Crystal, Functional, Remark, Result
rock salt-type LiF(001)–Ag(001) interface, r2SCAN+rVV10, -, interfacial distance 2.86 Å
Ti5Al2C3(0001) contact to SrS(100), r2SCAN+rVV10 with HSE06 band edges, this method failed a lab check: a barrier's change between two metals on one substrate, electron barrier height 0.05 eV; hole barrier height 3.37 eV